At the MACE-MPA-0 (machine-learned potential) level, a neutral Bi interstitial in Zr6BiSb [Pm-3] (32-atom cell, from the pure elements) shows an energy of formation of 3.41 eV.
At the HSE06 level, neutral antisite platinum on the zinc sublattice (PtZn) in Sr₃Pt₇Zn₂ [C2/m] (48-atom cell) shows a DOS near E_F (about ±0.4 eV) of 0.364 states/eV per atom.
At the r2SCAN+D4+SOC level, a neutral P vacancy (site 1 of 6) in In3Al5P6Sb2 [Cm] (48-atom cell, from the pure elements) (remark: doubtful: it includes the strain energy of another functional's geometry) shows an energy of formation of 4.56 eV.
According to PBEsol, the (110) facet of VIr₈ [I4/mmm] (11.4 Å film) has a surface formation energy of 3.19 J/m^2.
According to rVV10, a sheet of PbMn2Br6 [C2/m] (1 layer) (remark: doubtful: the k-points may have missed a band edge, or a crossing of bands) has an electron effective mass of 1.70 mₑ.
At the mBEEF level, Mo substituting for Fe (site 1 of 4) in Fe4Co4PtNi [P4mm] (1 in 16) (remark: doubtful) shows a total spin moment m_s of the cell of 78.34 Bohr magnetons.
According to HISS, the (010) facet of Ag₃Zn₃Ga₂ [C2/m] (8.5 Å film) has an electron work function of 4.20 eV.
At the WC level, an iridium substitutional on cobalt (IrCo) in tetragonal Mg₂CoH₅ (1 in 8) shows a calculated occupied-unoccupied gap of 0.138 eV.
According to PET-OMat-S (machine-learned potential), Sc₄PdAg₃ [P4/mmm] has an elastic tensor component C44 of 42.29 GPa, a Poisson's ratio (Voigt–Reuss–Hill average) of 0.360, a polycrystalline longitudinal elastic wave velocity v_l of 4.297 km s⁻¹, a transverse elastic wave velocity in the polycrystal of 2.007 km s⁻¹ and a θ_D from the mean sound velocity of 248.7 K.
According to r2SCAN, Ba₃CaF₈ [I4/mmm] has a lattice parameter a of 6.014 Å and a cell parameter along the c axis of 11.98 Å.
According to HSE06, a neutral O vacancy (site 1 of 4) in AsNbO4 [Pc] (24-atom cell) has a maximum displacement of a host atom from its unrelaxed position of 0.841 Å.
According to HSE06, Co3Ga2Sn2 [C2/m] has a DOS near E_F (about ±0.4 eV) of 0.198 states/eV per atom, a spin polarization P close to the Fermi level of -1.82 % and a max. atomic spin moment m_s of 1.095 Bohr magnetons.